zinc-blende CdSe (#216), under uniaxial strain of -2.4% in the [001] direction, other dimensions fixed
functional: PW91
calculated smallest direct gap: 0.478 eV
experimental value: unstrained CdSe (zincblende, F-43m): band gap = 1.7 eV (300 K)

antifluorite Li2Te, under uniaxial strain of +2.4% in the [111] direction, other dimensions fixed
functional: GW (G0W0@PBE)
calculated smallest direct gap: 4.463 eV